{"compound": "HAlSO5", "space_group": "C2/c", "system": "neutral Al vacancy, 32-atom cell, from the pure elements", "method": "PBEsol", "defect formation enthalpy ΔHf [eV]": 13.2}
{"compound": "CNSe2Y4", "space_group": "No. 10", "system": "neutral yttrium self-interstitial, 32-atom host supercell, chemical potentials taken from the elemental phases", "method": "r²SCAN+D3(BJ)", "remark": "doubtful: it includes the strain energy of another functional's geometry", "defect formation enthalpy ΔHf [eV]": 5.9}
{"compound": "AgPt4", "space_group": "No. 166", "system": "neutral missing platinum atom (next to 12 Pt), 35-site supercell, μ_Ag at the Ag-rich limit", "method": "vdW-DF2", "remark": "doubtful: it includes the strain energy of another functional's geometry", "defect formation enthalpy ΔHf [eV]": -0.9}
{"compound": "Ag2Al5Cu5", "space_group": "No. 156", "system": "neutral copper-on-aluminum antisite (site 5 of 5), 48-atom host supercell, chemical potentials taken from the elemental phases", "method": "HSE06", "remark": "doubtful: it includes the strain energy of another functional's geometry", "defect formation enthalpy ΔHf [eV]": -0.7}
{"compound": "BaCa4Te5", "space_group": "C2/m", "system": "neutral Ca vacancy (site 2 of 2), 30-atom cell, from the pure elements", "method": "r²SCAN", "remark": "doubtful", "defect formation enthalpy ΔHf [eV]": 6.0}
{"compound": "Al5As3GaP3", "space_group": "No. 6", "system": "neutral hydrogen interstitial defect, 24-atom host supercell, chemical potentials taken from the elemental phases", "method": "PBEsol", "defect formation enthalpy ΔHf [eV]": 1.5}
{"compound": "Ag5Al7", "space_group": "P2/m", "system": "neutral Ag-on-Al antisite (next to 2 Ag and 10 Al), 24-atom cell, Al-rich", "method": "r²SCAN-L", "remark": "doubtful: it includes the strain energy of another functional's geometry", "defect formation enthalpy ΔHf [eV]": 0.0}
{"compound": "MoCuAl2", "space_group": "Cmmm", "system": "neutral Al vacancy, 32-atom cell, from the pure elements", "method": "MACE-MPA-0 (machine-learned potential)", "defect formation enthalpy ΔHf [eV]": 2.3}
{"compound": "S7SeSn3Ta", "space_group": "No. 156", "system": "neutral missing sulfur atom (site 5 of 7), 36-atom host supercell, chemical potentials taken from the elemental phases", "method": "PET-OMAD-S (machine-learned potential)", "remark": "doubtful: it includes the strain energy of another functional's geometry", "defect formation enthalpy ΔHf [eV]": 1.5}
{"compound": "Cd3S2Se", "space_group": "No. 71", "system": "neutral missing sulfur atom, 30-atom host supercell, chemical potentials taken from the elemental phases", "method": "SevenNet-0 (machine-learned potential)", "defect formation enthalpy ΔHf [eV]": 1.5}
{"compound": "ScPt2Zn", "space_group": "I-4m2", "system": "neutral Pt-on-Sc antisite, 36-atom cell, from the pure elements", "method": "PBEsol", "defect formation enthalpy ΔHf [eV]": 3.0}
{"compound": "O7P2V", "space_group": "No. 1", "system": "neutral missing oxygen atom (site 1 of 4), 40-atom host supercell, chemical potentials taken from the elemental phases", "method": "r²SCAN+D3(BJ)-ATM", "remark": "doubtful: it includes the strain energy of another functional's geometry", "defect formation enthalpy ΔHf [eV]": 2.7}
{"compound": "MnSc2Si2Ti", "space_group": "No. 115", "system": "neutral hydrogen interstitial defect, 24-atom host supercell, chemical potentials taken from the elemental phases", "method": "PBEsol", "defect formation enthalpy ΔHf [eV]": -0.8}
{"compound": "Lu4Ru7Ge6", "space_group": "Im-3m", "system": "neutral Lu vacancy, 34-atom cell, from the pure elements", "method": "PET-MAD-S 1.6 (machine-learned potential)", "defect formation enthalpy ΔHf [eV]": 4.8}
{"compound": "Sc5Au4In", "space_group": "P4/mmm", "system": "neutral Sc-on-Au antisite (site 1 of 2), 40-atom cell, from the pure elements", "method": "r²SCAN", "defect formation enthalpy ΔHf [eV]": 1.9}
{"compound": "GaIn12Sn3", "space_group": "No. 123", "system": "neutral gallium self-interstitial, 32-atom host supercell, chemical potentials taken from the elemental phases", "method": "TM", "remark": "doubtful: it includes the strain energy of another functional's geometry", "defect formation enthalpy ΔHf [eV]": 0.3}
{"compound": "AgSb3Sn2", "space_group": "No. 9", "system": "neutral silver-on-tin antisite (site 2 of 2), 36-atom host supercell, chemical potentials taken from the elemental phases", "method": "PBEsol", "defect formation enthalpy ΔHf [eV]": 0.7}
{"compound": "Sn7Ge9", "space_group": "P3m1", "system": "neutral Sn vacancy (site 2 of 7), 48-atom cell, Ge-rich", "method": "r²SCAN+D3(BJ)-ATM", "remark": "doubtful: it includes the strain energy of another functional's geometry", "defect formation enthalpy ΔHf [eV]": 2.7}
{"compound": "trigonal H6K2Si", "system": "neutral missing potassium atom, 54-atom host supercell, chemical potentials taken from the elemental phases", "method": "PET-OMat-S (machine-learned potential)", "defect formation enthalpy ΔHf [eV]": 1.6}
{"compound": "Mo3Ta5", "space_group": "No. 123", "system": "neutral molybdenum-on-tantalum antisite (site 3 of 3), 32-site supercell, μ_Mo at the Mo-rich limit", "method": "PBEsol", "defect formation enthalpy ΔHf [eV]": -0.3}
{"compound": "Pt2S2Se4Ta", "space_group": "No. 156", "system": "neutral sulfur-on-selenium antisite (site 2 of 4), 36-atom host supercell, chemical potentials taken from the elemental phases", "method": "rVV10", "defect formation enthalpy ΔHf [eV]": -0.5}
{"compound": "MoSe5Te3W3", "space_group": "No. 1", "system": "neutral selenium-on-tellurium antisite (next to 3 W), 24-atom host supercell, chemical potentials taken from the elemental phases", "method": "HSE06", "remark": "doubtful: it includes the strain energy of another functional's geometry", "defect formation enthalpy ΔHf [eV]": -0.8}
{"compound": "CaPd2Sn", "space_group": "No. 59", "system": "neutral missing palladium atom, 32-atom host supercell, chemical potentials taken from the elemental phases", "method": "HSE06", "remark": "doubtful: it includes the strain energy of another functional's geometry", "defect formation enthalpy ΔHf [eV]": 1.3}
{"compound": "Ta6PtSn", "space_group": "Pm-3", "system": "neutral Pt-on-Sn antisite, 32-atom cell, from the pure elements", "method": "HSE06", "remark": "doubtful: it includes the strain energy of another functional's geometry", "defect formation enthalpy ΔHf [eV]": -2.1}